Simulation summary

RhCu₃ (I4/mmm), substitutional silver impurity at the copper site (site 1 of 2), 1 in every 24 substituted; SG4 (remark: doubtful: it includes the strain energy of another functional's geometry); substitution energy E_sub 0.51 eV
Pd₄CuIn₃ (P4/mmm), substitutional platinum impurity at the palladium site (8-fold site), 1 in every 16 substituted; LDA (remark: doubtful: it includes the strain energy of another functional's geometry); substitution energy E_sub 0.21 eV
YRh2Sn (P4/mmm), Pb substituting for Sn, 1 in 8; TM (remark: doubtful: it includes the strain energy of another functional's geometry); substitution energy E_sub 1.02 eV
SrAgSi (P63/mmc), Ca substituting for Sr, 1 in 8; optB88-vdW (remark: doubtful: it includes the strain energy of another functional's geometry); substitution energy E_sub 0.13 eV
rutile IrO₂, substitutional copper impurity at the iridium site, 1 in every 16 substituted; r2SCAN; substitution energy E_sub 0.99 eV
Mg₂PdBi (P4/mmm), substitutional zinc impurity at the magnesium site, 1 in every 16 substituted; r2SCAN+SOC (remark: doubtful: it includes the strain energy of another functional's geometry); substitution energy E_sub 0.51 eV
In₂HfSe₃ (P2₁/m), substitutional lead impurity at the indium site (6-fold site), 1 in every 8 substituted; HSE06 (remark: doubtful: it includes the strain energy of another functional's geometry); substitution energy E_sub 0.60 eV
InGa2AsSb2 (P3m1), Zn substituting for Ga (site 2 of 4), 1 in 12; WC (remark: doubtful: it includes the strain energy of another functional's geometry); substitution energy E_sub 0.66 eV